AgAuO (No. 67) by AM05 (remark: doubtful: it relaxed to a cell whose proportions differ from the given one's by over 8%) -> electron effective mass m* 0.45 m0
InSe, two-dimensional crystal, bilayer, 180° twist, Se above a hollow site by r2SCAN -> calculated direct gap E_g,dir 1.428 eV